{"formula": "TmCsSiS4(012) surface", "sg": "#19", "xc": "DFT-r2SCAN", "surface energy per unit area [J/m^2]": 0.27}